HSEsol gives tetragonal NiAu3 [I4/mmm, tetragonal] an average DOS within approximately ±0.2 eV of the Fermi level of 0.342 states/eV per atom.

HSE12 gives LaPtSi [I41md] (-1.5% biaxial strain in the (001) plane) an average DOS within approximately ±0.2 eV of the Fermi level of 0.409 states/eV per atom and an average in-plane normal stress (+ tensile, − compressive) of -2.458 GPa.

DFT (PBEsol) predicts that cubic cadmium(II) selenide [Fm-3m, cubic] (-1% biaxial strain in the (001) plane) has an average DOS within approximately ±0.2 eV of the Fermi level of 0.293 states/eV per atom, a ⟨v_F⟩ of 4.230 10⁵ m/s, an E_strained − E_unstrained of 1.808 meV/atom and an average in-plane normal stress (+ tensile, − compressive) of -1.398 GPa.

WC+SOC gives TiNbRu2 [Fm-3m] (remark: doubtful) an average DOS within approximately ±0.2 eV of the Fermi level of 0.959 states/eV per atom.

PBEsol+SOC predicts that ZrCu2Sn [Fm-3m] has an average DOS within approximately ±0.2 eV of the Fermi level of 0.426 states/eV per atom, a ⟨v_F⟩ of 4.747 10⁵ m/s, a Hill-averaged shear modulus G_H of 31.63 GPa, a polycrystalline Young's modulus (Hill) of 87.80 GPa, an elastic tensor component C11 of 155.5 GPa and an elastic tensor component C12 of 118.1 GPa.

HISS gives Ni3Al [I4/mmm] (remark: doubtful: it relaxed to a cell whose proportions differ from the given one's by over 8%) an average DOS within approximately ±0.2 eV of the Fermi level of 0.368 states/eV per atom and a ⟨v_F⟩ of 5.609 10⁵ m/s.

DFT (PBEsol) gives tetragonal NbRh [P4/mmm, tetragonal] (-0.8% biaxial strain in the (100) plane) an average DOS within approximately ±0.2 eV of the Fermi level of 0.804 states/eV per atom, a ⟨v_F⟩ of 6.122 10⁵ m/s, an E_strained − E_unstrained of 2.512 meV/atom and an average in-plane normal stress (+ tensile, − compressive) of -3.383 GPa.

HSE06 hybrid DFT predicts that tetragonal tantalum digermanide [I4/mmm, tetragonal] has an average DOS within approximately ±0.2 eV of the Fermi level of 0.221 states/eV per atom and a ⟨v_F⟩ of 9.691 10⁵ m/s.

WC predicts that orthorhombic Sc3As2Se [Immm, orthorhombic] has an average DOS within approximately ±0.2 eV of the Fermi level of 0.324 states/eV per atom.

DFT (PBEsol) gives trigonal TiAlC2 [P3m1, trigonal] (on the lattice of WAlC2) (remark: doubtful: two programs disagree under PBEsol) an average DOS within approximately ±0.2 eV of the Fermi level of 0.898 states/eV per atom, a largest atomic spin magnetic moment of 0.321 Bohr magnetons, a direction-averaged ω_p of 2.727 eV, an intraband plasma frequency ω_p (E ∥ ab) of 2.661 eV, an intraband plasma frequency ω_p (E ∥ c) of 2.855 eV and an orientationally averaged ρλ figure of merit of 13.72 10⁻¹⁶ Ω m².

AM05 predicts that trigonal Sc3GeTe2 [P-3m1, trigonal] (on the lattice of Y3GeTe2) has an average DOS within approximately ±0.2 eV of the Fermi level of 0.554 states/eV per atom.

HSE06 hybrid DFT gives orthorhombic CaNi2Si [Pmmn, orthorhombic] an average DOS within approximately ±0.2 eV of the Fermi level of 0.271 states/eV per atom.

r2SCAN+D3(BJ) gives tetragonal Lu2TiNbGe2 [P-4m2, tetragonal] an average DOS within approximately ±0.2 eV of the Fermi level of 0.677 states/eV per atom.

r2SCAN+SOC predicts that monoclinic HfAg [P21/m, monoclinic] has an average DOS within approximately ±0.2 eV of the Fermi level of 0.986 states/eV per atom and a ⟨v_F⟩ of 2.530 10⁵ m/s.

LAK predicts that 3R-TaS2 [R3m] has an average DOS within approximately ±0.2 eV of the Fermi level of 0.730 states/eV per atom and a ⟨v_F⟩ of 2.727 10⁵ m/s.

HSE06 hybrid DFT gives tetragonal Ta8Hg [I4/mmm, tetragonal] an average DOS within approximately ±0.2 eV of the Fermi level of 0.594 states/eV per atom.